First-principles data

r2SCAN meta-GGA predicts that SnHf2B2 in R-3m has a mean atomic volume of 14.7 Å³/atom.
r2SCAN meta-GGA gives ZnLuPO in P4/nmm a mean atomic volume of 15.7 Å³/atom.
r2SCAN+D4 gives GeIBr in Pmmn a mean atomic volume of 34.2 Å³/atom.
r2SCAN+rVV10 predicts that TaSn2GaO6 in R3 has a mean atomic volume of 15.7 Å³/atom.
DFT (PBE) gives In5RuTh in P4/mmm a mean atomic volume of 24.4 Å³/atom.
r2SCAN meta-GGA predicts that NaPb5 in Cmmm has a mean atomic volume of 30.0 Å³/atom.
optB86b-vdW gives KNbB2O6 in R-3 a mean atomic volume of 12.4 Å³/atom.
r2SCAN+rVV10 predicts that RbSc5Te8 in C2/m has a mean atomic volume of 31.4 Å³/atom.
r2SCAN+rVV10 gives Ru3Hf2ScSi3 in Ima2 (spin polarisation off) a mean atomic volume of 15.4 Å³/atom.
r2SCAN meta-GGA predicts that CdMgS2 in P3m1 has a mean atomic volume of 24.0 Å³/atom.
r2SCAN meta-GGA predicts that SnNa5Sb in R3m has a mean atomic volume of 26.7 Å³/atom.
r2SCAN+rVV10 gives MgScSbTe in P3m1 a mean atomic volume of 26.0 Å³/atom.